Computed values

| Formula | Symmetry | System | Theory | Remark | Result |
|---|---|---|---|---|---|
| S3 Ta1 Tl1 | Pnma | S self-interstitial (S_i), growth conditions giving the lowest defect formation energy | r2SCAN with HSE06 band edges | further charges may be stable | defect formation energy at mid-gap 0.74 eV |
| MgHf2O5 | Cmcm | O vacancy, site 8f at 0 0.05 0.11 | r2SCAN with HSE06 band edges | further charges may be stable | double donor level (2+/+) above E_v 3.57 eV; double donor level (2+/+) below E_c 2.89 eV; donor level (+/0) above E_v 4.33 eV; donor level (+/0) below E_c 2.12 eV; acceptor level (0/−) above E_v 5.83 eV; acceptor level (0/−) below E_c 0.62 eV |